Calculated properties

At the PBE0-D3(BJ) level, gaseous HfEt shows a dipole moment of 0.16 D, an E_HOMO of -4.37 eV, a computed HOMO-LUMO separation of 2.88 eV, a zero point energy of 161.4 kJ/mol, a S°_298 of 323 J/(mol K) and a harmonic frequency of the mode with the highest IR intensity of 3033 cm⁻¹.
According to PBE0-D3(BJ), gaseous WOCl4(NCMe) (NCMe: acetonitrile) has a dipole moment of 7.89 D, an E_HOMO of -8.27 eV, a computed HOMO-LUMO separation of 4.11 eV, a zero point energy of 146.5 kJ/mol, a S°_298 of 498 J/(mol K) and a harmonic frequency of the mode with the highest IR intensity of 367 cm⁻¹.
At the PBE0-D3(BJ) level, gaseous ScCl3 shows an electric dipole moment of 0.01 D, an E_HOMO of -9.26 eV, a computed HOMO/LUMO gap, ΔE(H-L) of 6.06 eV, a zero-point vibration energy of 9.4 kJ/mol and an absolute entropy at 298 K and standard pressure of 330 J/(mol K).
According to PBE0-D3(BJ), gaseous SiI3OCH3 has an electric dipole moment of 1.50 D, an E_HOMO of -7.56 eV, a computed HOMO/LUMO gap, ΔE(H-L) of 5.60 eV, a zero-point vibration energy of 121.0 kJ/mol and an absolute entropy at 298 K and standard pressure of 437 J/(mol K).
At the scalar-relativistic r²SCAN level, a neutral Al atom interacting with a neutral Bi atom in vacuum (most stable electronic state found, plus sign indicates excess positive charge on the Bi side) shows an electric dipole moment μ(r = 2 Å) of -1.93 D, an electric dipole moment μ(r = 2.2 Å) of -0.77 D and an electric dipole moment μ(r = 2.4 Å) of -1.06 D.
According to ωB97X-D3(BJ), gaseous triplet NiH(SiH3)(PF3)3 (remark: a species has a lower, rearranged form; a species is a high-lying triplet, not what would really form) has a dipole moment of 1.65 D.
According to ωB97M-V without VV10//ωB97X-D3(BJ), gaseous Ni(vtms)(CO)2 (name: dicarbonyl(vinyltrimethylsilane)nickel) has a dipole moment of 0.88 D.
According to PBE0-D3(BJ), gaseous GaCpMe2 has a dipole moment of 1.12 D, an E_HOMO of -6.52 eV, a computed HOMO-LUMO separation of 5.91 eV, a zero point energy of 406.9 kJ/mol, a S°_298 of 415 J/(mol K) and a harmonic frequency of the mode with the highest IR intensity of 778 cm⁻¹.
At the PBE0-D3(BJ) level, gaseous [AlMe2Br]2 shows a dipole moment of 0.00 D, an E_HOMO of -7.59 eV, a computed HOMO-LUMO separation of 7.09 eV, a zero point energy of 383.5 kJ/mol, a S°_298 of 534 J/(mol K) and a harmonic frequency of the mode with the highest IR intensity of 723 cm⁻¹.
According to PBE0-D3(BJ), gaseous P(NEt2)3 has a dipole moment of 1.10 D, an E_HOMO of -5.45 eV, a computed HOMO-LUMO separation of 5.23 eV, a zero point energy of 1105.5 kJ/mol, a S°_298 of 626 J/(mol K) and a harmonic frequency of the mode with the highest IR intensity of 3124 cm⁻¹.
According to scalar-relativistic r²SCAN, an isolated pair of neutral Rb and W atoms (lowest electronic state found, positive if the W end is positive) has an electric dipole moment μ(r = 0.35 Å) of -2.25 D, an electric dipole moment μ(r = 0.4 Å) of -0.51 D, an electric dipole moment μ(r = 0.45 Å) of 1.17 D, an electric dipole moment μ(r = 0.5 Å) of -2.48 D, an electric dipole moment μ(r = 0.6 Å) of -2.68 D and an electric dipole moment μ(r = 0.7 Å) of -2.22 D.
At the PBE0-D3(BJ) level, gaseous Ti(SiH3)Cl3 shows a dipole moment of 0.10 D, an E_HOMO of -7.94 eV, a computed HOMO-LUMO separation of 4.64 eV, a zero point energy of 74.6 kJ/mol, a S°_298 of 394 J/(mol K) and a harmonic frequency of the mode with the highest IR intensity of 819 cm⁻¹.